compound & system & theory & remark & ¹⁷O C_Q [MHz] & asymmetry parameter η of the electric field gradient tensor \\
\hline
low-density amorphous InGaZnO₄ (5.24 g/cm³) & O atom (bonded to 1 In, 1 Ga and 1 Zn at 1.82 to 2.14 Å), melt-quench model no. 6, without defects & r2SCAN & such values missed their lab check; a learned potential made the glass & 5.27 & 0.25 \\